According to DFT-r2SCAN, Al diffusion along the (11-24)[1-100] symmetric tilt grain boundary in hcp Ru (remark: this method missed its lab check) has a relative energy of substitutional Al, referenced to the most stable Al state there of 0.00 eV, a relative energy of the substitutional Al–vacancy pair on Ru sites, referenced to the most stable Al state there of 1.37 eV and a relative stability of the Al interstitial/interstitialcy (energy above the lowest-energy Al state there) of 0.45 eV.

At the DFT-PBEsol level, Al diffusion along the Σ7(321)[-111] STGB in fcc Cu (remark: the same calculation in r2SCAN missed its lab check) shows a relative energy of substitutional Al, referenced to the most stable Al state there of 0.00 eV, a relative energy of the substitutional Al–vacancy pair on Cu sites, referenced to the most stable Al state there of 0.33 eV and a relative stability of the Al interstitial/interstitialcy (energy above the lowest-energy Al state there) of 0.56 eV.